Simulation summary

crystal & symmetry & method & result \\
\hline
tetragonal Ta$_{2}$TiSi$_{2}$ & P4/mbm, #127 & r2SCAN & absorptive part of the interband relative permittivity at 0.5 eV 59; absorptive part of the interband relative permittivity at 0.75 eV 53; absorptive part of the interband relative permittivity at 1 eV 43; absorptive part of the interband relative permittivity at 1.25 eV 35; absorptive part of the interband relative permittivity at 1.5 eV 31; absorptive part of the interband relative permittivity at 2 eV 24 \\
TiIrGa & P-62m & r2SCAN & absorptive part of the interband relative permittivity at 3 eV 16; absorptive part of the interband relative permittivity at 5 eV 14 \\
Mg3Ga4Al4 & Immm & r2SCAN & absorptive part of the interband relative permittivity at 0.5 eV 91; absorptive part of the interband relative permittivity at 0.75 eV 86; absorptive part of the interband relative permittivity at 1 eV 64; absorptive part of the interband relative permittivity at 1.25 eV 53; absorptive part of the interband relative permittivity at 1.5 eV 43; absorptive part of the interband relative permittivity at 2 eV 32 \\
tetragonal Ag$_{5}$Sc$_{4}$La & P4/mmm, #123 & r2SCAN & absorptive part of the interband relative permittivity at 3 eV 8.0; absorptive part of the interband relative permittivity at 5 eV 5.6 \\
tetragonal Ag$_{3}$Cu$_{4}$ & I4/mmm, #139 & r2SCAN & absorptive part of the interband relative permittivity at 0.5 eV 16; absorptive part of the interband relative permittivity at 0.75 eV 9.3; absorptive part of the interband relative permittivity at 1 eV 8.1; absorptive part of the interband relative permittivity at 1.25 eV 4.9; absorptive part of the interband relative permittivity at 1.5 eV 2.3; absorptive part of the interband relative permittivity at 2 eV 4.4 \\
orthorhombic Zn$_{2}$Co$_{2}$La$_{7}$ & Cmmm, #65 & r2SCAN & absorptive part of the interband relative permittivity at 0.5 eV 69; absorptive part of the interband relative permittivity at 0.75 eV 44; absorptive part of the interband relative permittivity at 1 eV 37; absorptive part of the interband relative permittivity at 1.25 eV 28; absorptive part of the interband relative permittivity at 1.5 eV 22; absorptive part of the interband relative permittivity at 2 eV 22 \\
tetragonal GaPt$_{6}$La$_{2}$B & I4mm, #107 & r2SCAN & absorptive part of the interband relative permittivity at 0.5 eV 16; absorptive part of the interband relative permittivity at 0.75 eV 31; absorptive part of the interband relative permittivity at 1 eV 40; absorptive part of the interband relative permittivity at 1.25 eV 38; absorptive part of the interband relative permittivity at 1.5 eV 39; absorptive part of the interband relative permittivity at 2 eV 21 \\
tetragonal Al$_{3}$Pd$_{2}$ & I4/mmm, #139 & r2SCAN & absorptive part of the interband relative permittivity at 3 eV 13; absorptive part of the interband relative permittivity at 5 eV 8.4 \\
tetragonal Sn$_{3}$Ni$_{2}$Sc & I4/mmm, #139 & r2SCAN & absorptive part of the interband relative permittivity at 3 eV 15; absorptive part of the interband relative permittivity at 5 eV 8.5 \\
hexagonal Ga$_{2}$Ir$_{3}$Ba & P6/mmm, #191 & r2SCAN & absorptive part of the interband relative permittivity at 3 eV 7.5; absorptive part of the interband relative permittivity at 5 eV 4.7 \\
BaPd3Au2 & P6/mmm & r2SCAN & absorptive part of the interband relative permittivity at 0.5 eV 11; absorptive part of the interband relative permittivity at 0.75 eV 16; absorptive part of the interband relative permittivity at 1 eV 20; absorptive part of the interband relative permittivity at 1.25 eV 23; absorptive part of the interband relative permittivity at 1.5 eV 21; absorptive part of the interband relative permittivity at 2 eV 20 \\
monoclinic Rh$_{2}$Zr$_{2}$Ge & C2/c, #15 & r2SCAN & absorptive part of the interband relative permittivity at 3 eV 17; absorptive part of the interband relative permittivity at 5 eV 11 \\
hexagonal MnPuGe & P6$_{3}$/mmc, #194 & r2SCAN & absorptive part of the interband relative permittivity at 0.5 eV 12; absorptive part of the interband relative permittivity at 0.75 eV 18; absorptive part of the interband relative permittivity at 1 eV 33; absorptive part of the interband relative permittivity at 1.25 eV 33; absorptive part of the interband relative permittivity at 1.5 eV 22; absorptive part of the interband relative permittivity at 2 eV 19 \\
orthorhombic Pt$_{3}$Rb & Pmmn, #59 & r2SCAN & absorptive part of the interband relative permittivity at 0.5 eV 62; absorptive part of the interband relative permittivity at 0.75 eV 60; absorptive part of the interband relative permittivity at 1 eV 26; absorptive part of the interband relative permittivity at 1.25 eV 21; absorptive part of the interband relative permittivity at 1.5 eV 15; absorptive part of the interband relative permittivity at 2 eV 9.2 \\
hexagonal NbNi$_{2}$Sb & P6$_{3}$/mmc, #194 & r2SCAN & absorptive part of the interband relative permittivity at 3 eV 24; absorptive part of the interband relative permittivity at 5 eV 8.2 \\
rhombohedral NiSe & R$\bar{3}$m, #166 & r²SCAN+rVV10 & absorptive part of the interband relative permittivity at 3 eV 2.0; absorptive part of the interband relative permittivity at 5 eV 5.1 \\
Mg2In5Bi4 & P2/m & r²SCAN+rVV10 & absorptive part of the interband relative permittivity at 0.5 eV 104; absorptive part of the interband relative permittivity at 0.75 eV 84; absorptive part of the interband relative permittivity at 1 eV 76; absorptive part of the interband relative permittivity at 1.25 eV 67; absorptive part of the interband relative permittivity at 1.5 eV 53; absorptive part of the interband relative permittivity at 2 eV 34 \\
monoclinic Cu$_{2}$Sr$_{3}$Si$_{4}$ & C2/m, #12 & r2SCAN & absorptive part of the interband relative permittivity at 3 eV 11; absorptive part of the interband relative permittivity at 5 eV 6.5 \\
orthorhombic Zn$_{3}$Ir$_{2}$Ca & Cmcm, #63 & r2SCAN & absorptive part of the interband relative permittivity at 0.5 eV 78; absorptive part of the interband relative permittivity at 0.75 eV 37; absorptive part of the interband relative permittivity at 1 eV 20; absorptive part of the interband relative permittivity at 1.25 eV 14; absorptive part of the interband relative permittivity at 1.5 eV 13; absorptive part of the interband relative permittivity at 2 eV 12 \\
monoclinic Pd$_{2}$ScSi$_{3}$ & C2/m, #12 & r2SCAN & absorptive part of the interband relative permittivity at 0.5 eV 60; absorptive part of the interband relative permittivity at 0.75 eV 33; absorptive part of the interband relative permittivity at 1 eV 27; absorptive part of the interband relative permittivity at 1.25 eV 20; absorptive part of the interband relative permittivity at 1.5 eV 16; absorptive part of the interband relative permittivity at 2 eV 18 \\
hexagonal ordered LaGa$_{1.5}$Al$_{1.5}$ & P$\bar{6}$m2, #187 & r2SCAN & absorptive part of the interband relative permittivity at 3 eV 14; absorptive part of the interband relative permittivity at 5 eV 10 \\
orthorhombic Ag$_{4}$Sc$_{2}$YSi$_{4}$ & Immm, #71 & r2SCAN & absorptive part of the interband relative permittivity at 0.5 eV 38; absorptive part of the interband relative permittivity at 0.75 eV 20; absorptive part of the interband relative permittivity at 1 eV 18; absorptive part of the interband relative permittivity at 1.25 eV 17; absorptive part of the interband relative permittivity at 1.5 eV 17; absorptive part of the interband relative permittivity at 2 eV 21 \\
MgRuRhGe & F-43m & r2SCAN & absorptive part of the interband relative permittivity at 0.5 eV 25; absorptive part of the interband relative permittivity at 0.75 eV 11; absorptive part of the interband relative permittivity at 1 eV 6.6; absorptive part of the interband relative permittivity at 1.25 eV 5.9; absorptive part of the interband relative permittivity at 1.5 eV 7.6; absorptive part of the interband relative permittivity at 2 eV 15 \\
CaLaRh2 & Fm-3m & r2SCAN & absorptive part of the interband relative permittivity at 3 eV 9.8; absorptive part of the interband relative permittivity at 5 eV 8.0 \\